dehydrated amorphous SiO<sub>2</sub> with 1.4 free OH groups per nm² and strained, exposed Si atoms, GeCl4 adsorbed, 1.45 nm² supercell, gas pressure 10 Pa | transition-state theory on r²SCAN+rVV10 (remark: not checked against measurements; one patch of a glass that a learned potential made; the slab has a lower form) | log10 θ<sub>mol</sub>,eq (fractional, non-reactive) at 250 °C -7.4
amorphous Al<sub>2</sub>O<sub>3</sub> with 7.2 OH/nm², MoCl5 adsorbed on a full inhibitor layer of hexanethiol (bound by HexSH + OH* → C6H13S* + H2O; 4.5 per nm²), less one molecule per cell,, 1.11 nm² supercell, gas pressure 10 Pa | transition-state theory on HSE06-D3(BJ)//r²SCAN+rVV10 (remark: not checked against measurements; one patch of a glass that a learned potential made; the slab has a lower form; with estimated vibrations) | log10 θ<sub>mol</sub>,eq (fractional, non-reactive) at 400 °C -6.8